[r2SCAN on r2SCAN+rVV10 geometries] chlorine-passivated Si(100)-2×1 surface with a single Cl on every dimer atom, surface Cl atom (bonded to Si; 0.2 Å below the adsorbate-free surface's top heavy atom) beside reacted Zr(NMe2)4 (split into C6H18ClN3Zr (with Cl from the slab, with no bond to the surface) and C2H6N (on Si)), θ = 0.85 nm⁻² (remark: other products may be lower): Bader charge on Cl in the ground state = -0.74 e, Bader charge of Cl with the core hole (hole charge included) = -0.04 e
[r2SCAN on r2SCAN+rVV10 geometries] amorphous SiO2 with 4.1 OH per nm², Cl atom (in Cl4Si2; bonded to Si; one of 4 alike) of the adsorbed product of the step O-H* + O-Si(SiCl3)Cl2* → (O)2Si(SiCl3)Cl* + HCl (earlier: Si2Cl6 binds at O-H and loses Cl as HCl; SiCl3 = trichlorosilyl), coverage 0.69 per nm² (remark: one small patch, and a learned potential made the glass; the surface is metastable, as it has a lower form; the product may have lower forms): Bader charge on Cl in the ground state = -0.73 e, Bader charge of Cl with the core hole (hole charge included) = 0.03 e, increase in the adsorbate's Bader electron population with the core hole (an overestimate of the charge transfer) = 0.08, CLS_max − CLS_min for Cl 2p3/2 over like atoms (initial state) = 0.18 eV
[r2SCAN on r2SCAN+rVV10 geometries] hydroxylated monoclinic HfO2(-111), with 2.3 terminal OH and 2.3 bridging OH per nm², Cl atom (bonded to Si, and to Hf of the surface; one of 3 alike) of intact adsorbed Si2Cl6, coverage 0.76 per nm² (remark: partly dissociated, with a bond stretched by over 18%; at best metastable, as a reacted form is lower): Bader charge on Cl in the ground state = -0.70 e, Bader charge of Cl with the core hole (hole charge included) = 0.00 e, increase in the adsorbate's Bader electron population with the core hole (an overestimate of the charge transfer) = 0.20, CLS_max − CLS_min for Cl 2p3/2 over like atoms (initial state) = 0.34 eV
[r2SCAN on r2SCAN+rVV10 geometries] bare RuAl(110) surface, Cl atom (bonded to W, and to Ru of the surface; one of 4 alike) of intact adsorbed WCl5, θ = 1.00 nm⁻² (remark: at best metastable, as a reacted form is lower; may include a change of magnetic state): Bader charge of Cl with the core hole (hole charge included) = -0.02 e, increase in the adsorbate's Bader electron population with the core hole (an overestimate of the charge transfer) = 0.72